Q: What does PBE give for a nanosheet of Pt₂Hf₂Se₃S₅ (+3% in-plane biaxial strain)?
A: The ionization energy is 5.90 eV.

Task: estimate the r2SCAN+rVV10 result for a nanosheet of Cr₂IBr₅ (+2% in-plane biaxial strain) (remark: doubtful).
Answer: ionization energy 6.79 eV